DFT results

An unsupported 1.76-nm-thick nanosheet with (100) faces, made of cubic tantalum(III) nitride (Fm-3m, no. 225) (8-layer slab at 300 K, current in the [011] direction) was studied in PBEsol + non-self-consistent spin-orbit coupling on rescaled r²SCAN geometries (remark: not checked against measurements), where its Sharvin conductance per unit width with EF shifted by -0.2 eV equals 26.9 G₀/nm, its Sharvin conductance per unit width with EF shifted by -0.1 eV equals 26.6 G₀/nm, its Sharvin conductance per unit width with EF shifted by +0.1 eV equals 27.1 G₀/nm and its Sharvin conductance per unit width with EF shifted by +0.2 eV equals 27.0 G₀/nm. An unsupported 0.79-nm-thick nanosheet with (0001) faces, made of hexagonal cobalt metal (P63/mmc, no. 194) (slab of 4 atomic layers, ordered Cl adlayer (9.6 atoms/nm²) on the top surface, 300 K, transport along [11-20]) was studied in RPBE on rescaled PBEsol geometries (remark: not checked against measurements; a lower magnetic state may have been missed; the adsorbed atoms are so close that they probably repel and overlap), where its width-normalised Sharvin conductance GSh/W equals 9.11 G₀/nm, its area-normalized ballistic conductance equals 0.869 ×10¹⁵ S/m², its ratio of ballistic conductance per cross-sectional area to that of the bulk equals 0.816, its (σ/τ)/(σ/τ)_bulk at equal constant τ equals 0.733, its majority-spin ballistic conductance fraction G_maj/(G_maj + G_min) equals 50 % and its ballistic conductance normalised by that of the bare film for the same transport direction equals 0.779. Within RPBE on rescaled r²SCAN geometries, an unsupported 3.04-nm-thick nanosheet with (111) faces, made of cubic zirconium(III) nitride (Fm-3m, no. 225) (23-atomic-layer slab, Zr termination on both surfaces, 300 K, current ∥ [1-21]) (remark: not checked against measurements; functionals differ widely on its moments; another spin state competes) is found to have a Sharvin conductance per unit width with EF shifted by -0.2 eV of 21.2 G₀/nm, a Sharvin conductance per unit width with EF shifted by -0.1 eV of 21.4 G₀/nm, a Sharvin conductance per unit width with EF shifted by +0.1 eV of 24.3 G₀/nm and a Sharvin conductance per unit width with EF shifted by +0.2 eV of 26.6 G₀/nm. Within PBEsol + non-self-consistent spin-orbit coupling on rescaled r²SCAN geometries, an unsupported 3.15-nm-thick nanosheet with (100) faces, made of cubic platinum dialuminide (Fm-3m, no. 225) (21-atomic-layer slab, Al termination on both surfaces, 300 K, current ∥ [001]) (remark: not checked against measurements) is found to have a width-normalised Sharvin conductance GSh/W of 26.5 G₀/nm, an area-normalized ballistic conductance of 0.653 ×10¹⁵ S/m², a ratio of ballistic conductance per cross-sectional area to that of the bulk of 0.751 and a (σ/τ)/(σ/τ)_bulk at equal constant τ of 0.615. An unsupported 0.71-nm-thick nanosheet with (10-10) faces, made of trigonal tantalum heminitride (P-3m1, no. 164) (8-layer slab, Ta-terminated on both sides, outermost Ta–Ta interlayer spacing 0.89 Å before relaxation, transport along [1-210] at 300 K) was studied in RPBE on rescaled r²SCAN geometries (remark: not checked against measurements; functionals differ widely on its moments), where its Sharvin conductance per unit width with EF shifted by -0.2 eV equals 8.54 G₀/nm, its Sharvin conductance per unit width with EF shifted by -0.1 eV equals 8.92 G₀/nm, its Sharvin conductance per unit width with EF shifted by +0.1 eV equals 6.18 G₀/nm and its Sharvin conductance per unit width with EF shifted by +0.2 eV equals 6.31 G₀/nm. Within RPBE on rescaled PBEsol geometries, an unsupported 0.68-nm-thick nanosheet with (111) faces, made of cubic platinum (Fm-3m, no. 225) (slab of 3 atomic layers, ordered Cl adlayer (7.5 atoms/nm²) on the top surface, 300 K, transport along [1-21]) (remark: not checked against measurements; the adsorbed atoms are so close that they probably repel and overlap) is found to have a width-normalised Sharvin conductance GSh/W of 13.9 G₀/nm, an area-normalized ballistic conductance of 1.56 ×10¹⁵ S/m², a ratio of ballistic conductance per cross-sectional area to that of the bulk of 0.765, a (σ/τ)/(σ/τ)_bulk at equal constant τ of 0.621 and a ballistic conductance normalised by that of the bare film for the same transport direction of 0.910. Within PBEsol on rescaled r²SCAN geometries, a free-standing 1.12 nm thick (100) film of PdSi (Pnma) (16 atomic layers, both faces Si-terminated and cut 0.97 Å above the next Pd layer, 300 K, current along [001]) (remark: not checked against measurements) is found to have a Sharvin conductance per unit width with EF shifted by -0.2 eV of 3.63 G₀/nm, a Sharvin conductance per unit width with EF shifted by -0.1 eV of 4.48 G₀/nm, a Sharvin conductance per unit width with EF shifted by +0.1 eV of 6.25 G₀/nm and a Sharvin conductance per unit width with EF shifted by +0.2 eV of 6.67 G₀/nm. An unsupported 3.05-nm-thick nanosheet with (112) faces, made of tetragonal Al3Hf (I4/mmm, no. 139) (D0_22, 13 atomic layers thick, T = 300 K, transport along [11-1]) was studied in PBEsol + non-self-consistent spin-orbit coupling on rescaled r²SCAN geometries (remark: not checked against measurements), where its Sharvin conductance per unit width with EF shifted by -0.2 eV equals 14.6 G₀/nm, its Sharvin conductance per unit width with EF shifted by -0.1 eV equals 13.8 G₀/nm, its Sharvin conductance per unit width with EF shifted by +0.1 eV equals 12.5 G₀/nm and its Sharvin conductance per unit width with EF shifted by +0.2 eV equals 11.6 G₀/nm. Within PBEsol on rescaled r²SCAN geometries, an unsupported 1.06-nm-thick nanosheet with (110) faces, made of cubic OsAl (Pm-3m, no. 221) (5-layer slab at 300 K, current in the [001] direction) (remark: not checked against measurements) is found to have a Sharvin conductance per unit width with EF shifted by -0.2 eV of 15.2 G₀/nm, a Sharvin conductance per unit width with EF shifted by -0.1 eV of 15.2 G₀/nm, a Sharvin conductance per unit width with EF shifted by +0.1 eV of 14.6 G₀/nm and a Sharvin conductance per unit width with EF shifted by +0.2 eV of 13.4 G₀/nm. An unsupported 1.7-nm-thick nanosheet with (100) faces, made of cubic gold dialuminide (Fm-3m, no. 225) (11-atomic-layer slab, Al termination on both surfaces, 300 K, current ∥ [011]) was studied in PBEsol on rescaled r²SCAN geometries (remark: not checked against measurements), where its Sharvin conductance per unit width with EF shifted by -0.2 eV equals 17.1 G₀/nm, its Sharvin conductance per unit width with EF shifted by -0.1 eV equals 17.0 G₀/nm, its Sharvin conductance per unit width with EF shifted by +0.1 eV equals 14.6 G₀/nm and its Sharvin conductance per unit width with EF shifted by +0.2 eV equals 14.2 G₀/nm. An unsupported 1.9-nm-thick nanosheet with (0001) faces, made of hexagonal vanadium disilicide (P6222, no. 180) (9-layer slab at 300 K, current in the [11-20] direction) was studied in r²SCAN (remark: not checked against measurements; magnetic here, unlike the bulk, perhaps spuriously), where its Sharvin conductance per unit width with EF shifted by -0.2 eV equals 6.86 G₀/nm, its Sharvin conductance per unit width with EF shifted by -0.1 eV equals 7.02 G₀/nm, its Sharvin conductance per unit width with EF shifted by +0.1 eV equals 6.33 G₀/nm and its Sharvin conductance per unit width with EF shifted by +0.2 eV equals 7.94 G₀/nm. A free-standing 1.77 nm thick (111) film of CoSi (P213) (28 atomic layers, unlike faces with the top one Co-terminated and cut 0.71 Å above the next Si layer, 300 K, current along [10-1]) was studied in RPBE on rescaled r²SCAN geometries (remark: not checked against measurements; functionals differ widely on its moments), where its width-normalised Sharvin conductance GSh/W equals 3.00 G₀/nm, its area-normalized ballistic conductance equals 0.129 ×10¹⁵ S/m², its ratio of ballistic conductance per cross-sectional area to that of the bulk equals 1.71, its (σ/τ)/(σ/τ)_bulk at equal constant τ equals 1.23 and its majority-spin ballistic conductance fraction G_maj/(G_maj + G_min) equals 34 %.